Simulation summary

- PdZnP4 (palladium zinc phosphide) (Pc): PET-MAD-S 1.6 (machine-learned potential) compression modulus 96 GPa
- InAl3As4 (indium aluminum arsenide) (Amm2): PBEsol0 calculated E_g 2.42 eV
- Bi1 Sb3 Se6 (R3m): PET-OMAD-S+D3(BJ) (machine-learned potential) lowest zone-centre optic mode frequency (negative when imaginary) 27.69 cm⁻¹
- V2NbTa2C5 (vanadium niobium tantalum carbide) (Cm): PET-MAD-S 1.6 (machine-learned potential) (remark: without LO-TO splitting) top zone-centre optical mode 709 cm⁻¹